Calculated properties

Calculations on BaGa2Ge2Sr2 (Immm, No. 71) with r2SCAN meta-GGA yield a real relative permittivity (n² − k²) at 633 nm of 10 and an ε_2 at 633 nm of 13.

With r2SCAN meta-GGA, we obtain for GaPd3Sb (P2_1/m, No. 11) a real relative permittivity (n² − k²) at 633 nm of -6.2 and an ε_2 at 633 nm of 18.